{"formula": "aluminum oxide", "case": "slab model of the (0001) surface, ~13 Å thick, outermost Al replaced by In", "xc": "LDA", "VBM depth below vacuum [eV]": 4.83}
{"formula": "SnGe", "sg": "P63/mmc", "case": "(10-10) surface, 10.7 Å film", "xc": "r²SCAN", "remark": "doubtful", "electronic density of states near the Fermi level (within about 0.2 eV) [states/eV per atom]": 0.549}